When 2H-SiC (P63mc) (+1% biaxial strain in the (0001) plane, other dimensions held) is calculated with r²SCAN, the calculated minimum vertical band gap is 4.272 eV. In the lab, unstrained SiC (3C, F-43m) shows a smallest direct gap of 6.0 eV (298 K).